First-principles data

Q: What does rev-vdW-DF2 give for CoZn13 [C2/m]?
A: The highest phonon frequency, without LO-TO splitting is 251 cm-1, the zero-point energy is 0.024 eV/atom and the vibrational entropy at 298 K per mole of formula units is 559.3 J/(mol K).

Q: What does rev-vdW-DF2 give for MoZn$_7$ [Fm$\bar{3}$m, no. 225]?
A: The highest phonon frequency, without LO-TO splitting is 227 cm-1, the zero-point energy is 0.025 eV/atom and the vibrational entropy at 298 K per mole of formula units is 304.8 J/(mol K).